Zr2TaSi2 (zirconium tantalum silicide) (P4/mbm, #127), (100) slab, 10.2 Å slab
functional: r2SCAN+SOC
density of states within about 0.2 eV of the Fermi energy: 0.803 states/eV per atom

intermetallic NiIn3 (P42/mnm, #136)
functional: vdW-DF-cx
calculated Eg: 0.0 eV